[PBEsol+DMFT] TaMn2Si in Fm-3m: computed band gap = 0.00 eV
[LDA] ordered Ge0.5Si0.5O2 in Cmmm, (010)-oriented surface, slab thickness = 6.1 Å: computed band gap = 2.68 eV
[HISS] KAuBr3 in C2/m, (100)-oriented surface, slab thickness = 16.2 Å: computed band gap = 1.35 eV
[r²SCAN+rVV10] LiYI4 in P2/m: computed band gap = 2.61 eV
[HSE06] PtNi2 in C2/m, (100)-oriented surface, slab thickness = 7.7 Å: computed band gap = 0.00 eV
[HSE06] Zr3SiN in Cmcm: computed band gap = 0.00 eV
[r²SCAN] MnAg3S4 in I-42m, (100)-oriented surface, slab thickness = 14.0 Å: computed band gap = 0.00 eV
[r²SCAN] CuInSe2 in P-4m2: computed band gap = 0.00 eV [experiment: CuInSe2 (chalcopyrite, I-42d): band gap 1.02 eV (approximate)]
[HSE06] PtAu5Cu6 in Immm: computed band gap = 0.00 eV
[r²SCAN+SOC] SrPd2In in P6_3/mmc, (11-20)-oriented surface, slab thickness = 9.2 Å: computed band gap = 0.00 eV
[HSE06] Mg2RhAu in Fm-3m, (110)-oriented surface, slab thickness = 8.9 Å: computed band gap = 0.00 eV
[HSE06] CsAuSe3 in C2/c, (001) surface, 14.1 Å film: computed band gap = 2.39 eV
[HSE06] rutile MoO2, (110)-oriented surface, slab thickness = 10.4 Å: computed band gap = 0.00 eV
[PBEsol+DMFT] BaMnAs2O8 in C2/m, (100)-oriented surface, slab thickness = 8.1 Å (remark: not the ground state): computed band gap = 0.46 eV
[LDA] ordered W0.5Mo0.5SeTe in Cm, nanosheet, N = 3 layers: computed band gap = 1.00 eV
[HSE06] Sc4NiCu3 in P4/mmm, (110) surface, 9.0 Å film: computed band gap = 0.00 eV